Simulation summary

DFT (r2SCAN) run on RuGaO3 (space group R-3), on the lattice of RuAlO3 finished: computed band-gap energy = 0.00 eV